Simulation summary

Compound	Space group	Case	Functional	Remark	⁶³Cu isotropic hyperfine constant [MHz]
α-quartz silicon dioxide	P3_221, no. 154	Cu(Si), charge -2, spin 1/2, about C2 symmetry, nucleus: Cu with 4 O at 1.87 to 1.93 Å, part of the defect and with the most spin	DD-PBE0 on HSE06 geometries	transition-metal guests' couplings missed their lab check; much of the isotropic part may be the PAW potential's error; the orbital term is left out, and may be large	-228
4H-SiC	P63mc	Cu on Si's site, 4H polytype, charge -1, spin 1, on the hexagonal site of Si, about C3v symmetry, nucleus: Cu with 4 C at 2.00 to 2.03 Å, part of the defect and with the most spin	PBEsol on HSE06 geometries	transition-metal guests' couplings missed their lab check; not fully relaxed; much of the isotropic part may be the PAW potential's error; the orbital term is left out, and may be large	-66.7